DFT results

We ran optB88-vdW on a (10-10)-oriented SrPd₂In surface (P6₃/mmc, no. 194) (7.9-Å-thick slab) (remark: doubtful: it includes the strain energy of another functional's geometry) and found that its surface energy is 1.20 J/m².

We ran PBEsol on W₈Ru (I4/mmm, no. 139) and found that its volume is 15.5 Å³ per atom.

We ran SevenNet-l3i5 (machine-learned potential) on a (11-20)-oriented LiErS₂ surface (R-3m, no. 166) (3.9-Å-thick slab) and found that its surface energy is 0.67 J/m².

We ran HSE06+D3(BJ) on a neutral Se-site vacancy (V_{Se}) (next to 2 Hf and 1 Te) in HfTeSe₄ (C2/m, no. 12) (pure-element reservoirs, 36-atom supercell) (remark: doubtful: it includes the strain energy of another functional's geometry) and found that its formation energy is 2.05 eV.

We ran rMS-RPBEl on a (010) film of La6AgIn5 (about 8 Å thick ({110} on the underlying cubic axes), with Sn for the outermost In) and found that its calculated band gap is 0.00 eV.

When a S substitutional on N (S_{N}) in Sc₄InGaN₂ (P-6m2, no. 187) (1-in-8 replacement) is calculated with r2SCAN, the lattice constant a is 3.292 Å, the lattice constant c is 14.42 Å, the mean distance from the doped site to its 6 nearest neighbours is 2.422 Å and the change in volume per atom is 2.884 %.

We ran r2SCAN on a (3 1 1)-oriented Cu3Au-type TiIr₃ surface (4.6-Å-thick slab) and found that its mean distance to the nearest neighbour is 2.575 Å, its distance between the film's outermost nuclei is 3.186 Å and its shortest distance between two atoms is 2.521 Å.

We ran SCAN+rVV10 on a Sb substitutional on Si (Sb_{Si}) in A15 Mo₃Si (1-in-8 replacement) (remark: doubtful: it includes the strain energy of another functional's geometry) and found that its substitution energy is 1.73 eV.

We ran r2SCAN on the (110) surface of Ag2GeTe3 (Cmc21) (6.6 Å film) and found that its electron affinity is 4.36 eV.

We ran MACE-MPA-0 (machine-learned potential) on Ag₂InGaGeO₆ (C2, no. 5) and found that its volume is 14.4 Å³ per atom.

When a neutral B-on-Ni antisite (B_{Ni}) in Mg₂Ni₃B (R-3m, no. 166) (pure-element reservoirs, 24-atom supercell) is calculated with PBEsol, the formation energy is 1.01 eV.

We ran r²SCAN+rVV10 on Lu substituting for Sc in Sc2MnPd9 (P4/mmm) (1 in 4) and found that its substitution energy is -0.13 eV.

We ran LDA on Ca₂PdPtO₆ (P312, no. 149) (remark: doubtful) and found that its hole mass (harmonic mean over directions) is 2.603 m_e.

When Hf substituting for Ti in TiNb5 (C2/m) (1 in 4) is calculated with r2SCAN, the lattice constant a is 4.673 Å, the lattice constant b is 13.98 Å, the lattice constant c is 3.317 Å, the mean distance from the doped site to its 8 nearest neighbours is 2.935 Å and the change in volume per atom is 1.158 %.

We ran PBEsol on a (11-20)-oriented CsGeBiBr₆ surface (P312, no. 149) (14.5-Å-thick slab) and found that its mean distance to the nearest neighbour is 2.811 Å, its distance between the film's outermost nuclei is 14.03 Å and its shortest distance between two atoms is 2.422 Å.

When Ga₂PSb (P1, no. 1) is calculated with r2SCAN, the lattice constant a is 4.094 Å, the lattice constant b is 7.066 Å and the lattice constant c is 7.100 Å.